Hf3SnO8 [P-4m2] was studied in r2SCAN0, where its calculated band gap E_g equals 5.27 eV.
AgCuSnSe₃ (silver copper tin selenide) [#8] (uniaxial [100] strain of +1.5%) was studied in DFT (PBEsol), where its volume per atom equals 24.9 Å³ per atom.